| Formula | Theory | C-C distance in the transition state (breaking bond) [Å] | Magnitude of the transition state's imaginary frequency (rigid slab) [cm-1] | Net Bader charge on the adsorbate in the transition state [e] | Zero-point correction to the forward barrier [eV] |
|---|---|---|---|---|---|
| the reaction cyclo[C(CHC)CHCHCHCH]* → CHCHCHCHCCHC* on Ru(10-11) | rev-vdW-DF2 | 1.87 | 474 | -1.16 | -0.12 |